## MgSnH₆ [R3̄, no. 148]
HSE06 results
theoretical band gap: 1.85 eV

## Co₄ZnSi₃ [R3, no. 146]
PBEsol results
net moment: 0.20 μB/atom